DFT results

## ScAlO3 [R3c, rhombohedral]
DFT-LDA results
direction-averaged hole mass mh (harmonic mean): 1.089 m0

## Ca4PdO6 [R-3c, rhombohedral], -3.6% biaxial strain in (0001), no Poisson relaxation
DFT (PBE) results
direction-averaged hole mass mh (harmonic mean): 1.807 m0
strain-induced change in total energy: 28.57 meV/atom
half-trace of the in-plane stress tensor (compression negative): -10.26 GPa

## KBiTi2O6 [Pmm2]
DFT (PBEsol) results
direction-averaged hole mass mh (harmonic mean): 1.449 m0

## Na6Cl5Br [Cmmm], -0.5% biaxial strain in the (010) plane
rev-vdW-DF2 results
direction-averaged hole mass mh (harmonic mean): 1.312 m0

## SnO2 [Pbcn, orthorhombic], constrained to the TiO2 lattice
DFT (PBE) results
direction-averaged hole mass mh (harmonic mean): 1.785 m0

## anhydrite II (CaSO4), -2.4% biaxial strain in (001), no Poisson relaxation
DFT (PBEsol) results
direction-averaged hole mass mh (harmonic mean): 3.116 m0
strain-induced change in total energy: 9.810 meV/atom
half-trace of the in-plane stress tensor (compression negative): -4.954 GPa

## stishovite (SiO2) [P42/mnm], +6.75% shear strain between [001] and [110]
DFT (PBE) results
remark: doubtful: the differences between the cells may be largely numerical noise or rounding
direction-averaged hole mass mh (harmonic mean): 1.281 m0

## Cu2InGaO4 [C2/m, monoclinic], +2% [001] uniaxial strain
DFT (PBEsol) results
remark: doubtful
direction-averaged hole mass mh (harmonic mean): 2.344 m0

## Bi2S3, sheet
r2SCAN meta-GGA results
direction-averaged hole mass mh (harmonic mean): 1.361 m0

## Ge3SiO8 [Cmmm], +1% biaxial strain in the (100) plane
DFT (PBE) results
direction-averaged hole mass mh (harmonic mean): 1.359 m0
strain-induced change in total energy: 3.164 meV/atom
half-trace of the in-plane stress tensor (compression negative): 5.834 GPa

## HfZr3S8 [I-42m, tetragonal], P = 0.5 GPa
revPBE results
direction-averaged hole mass mh (harmonic mean): 0.469 m0

## SrPbTi2O6 [Imm2, orthorhombic], +3% [001] uniaxial strain
PBE+U results
direction-averaged hole mass mh (harmonic mean): 1.158 m0